With DFT (PBEsol), we obtain for a tin dopant on an aluminum site (Sn_Al) in rhombohedral Zr5Al2C3 [R-3m, no. 166] (dopant: Sn, 16.7%) a N(E) within ~0.4 eV of E_F of 0.323 states/eV per atom.

With r2SCAN meta-GGA, we obtain for a zinc dopant on a gallium site (Zn_Ga) in L12 Fe3Ga [Pm-3m, no. 221] (dopant: Zn, 25%) a N(E) within ~0.4 eV of E_F of 0.452 states/eV per atom, a near-E_F spin polarization of -52.52 %, a total spin moment per cell of 29.2 μB and a maximum site-projected spin moment of 2.557 μB.